DFT results

We ran DFT-PBEsol on cubic PdNb₃ [Pm3̄n] (remark: without LO-TO splitting) and found that its highest Γ-point phonon frequency is 242 cm⁻¹.